Formula, System, Theory, Remark, Result
"hydrogenated amorphous silicon, with 10% H (modelled as H12Si108)", "reaction Si-Si + NH3 → Si-NH2 + H-Si of one molecule with one Si-Si bond, at one 2.45 Å bond picked for a low product, with the attacked Si bonded to 1 H and 3 Si, and the leaving Si to 4 Si at angles of 109°, 119° and 122° to the bond", r²SCAN+rVV10, "barely checked against measurements; a learned potential made the glass; some cells of the glass have a lower form; probably about 0.2 eV too low, to judge by coupled cluster on molecules; the highest of 2 saddles; the energy may include a settling of the glass", relative TS energy ΔE_TS (w.r.t. the gas-phase reactant and guest-free glass) 0.27 eV
amorphous HfO2 with 6.7 OH/nm², "reaction O-[C4H12NSi]* + HfCp(OMe)3 → O-Hf(C5H5)(OMe)2* + [C4H12NSi]OMe (HfCp(OMe)3 = (cyclopentadienyl)trimethoxohafnium) at a full inhibitor layer of bis(dimethylamino)dimethylsilane (bound by SiMe2(NMe2)2 + H* → SiC4H12N* + C2H7N; 1.7 per nm²), less one molecule per cell,, 1.19 nm² cell", r²SCAN+rVV10, not checked against measurements; one patch of a glass that a learned potential made, "saddle-point energy relative to the isolated reactants -0.13 eV; activation barrier from the adsorbed state 1.91 eV; reaction energy before product desorption, relative to the separated reactants -0.42 eV; reaction energy to the fully separated products, referenced to the separated reactants 0.60 eV"
"W (110), bare", "reaction Hf(NMe2)4 → C8H23HfN4* + H* (by C-H scission; Hf(NMe2)4 = tetrakis(dimethylamido)hafnium) at a full inhibitor layer of CF3COOH (bound by CF3COOH → C2OF3* + O* + ½ H2; 3.4 per nm²), less one molecule per cell,, 1.48 nm² cell", r²SCAN+rVV10, not checked against measurements, "saddle-point energy relative to the isolated reactants -1.31 eV; increase in TS energy caused by the inhibitor, relative to the uninhibited surface, each at its best site 2.31 eV"
bare Ru(0001), "reaction [C5H14NSi]* + Ru(dmpd)2 → dmpd* + [C5H14NSi]Ru(dmpd)* (Ru(dmpd)2 = bis(2,4-dimethylpentadienyl)ruthenium) at a full inhibitor layer of (dimethylamino)trimethylsilane (bound by SiMe3(NMe2) → SiC5H14N* + ½ H2; 1.9 per nm²), 1.57 nm² cell", rev-vdW-DF2//r²SCAN+rVV10, "not checked against measurements; from a constrained structure, not a true saddle", saddle-point energy relative to the isolated reactants 3.45 eV; activation barrier from the adsorbed state 3.60 eV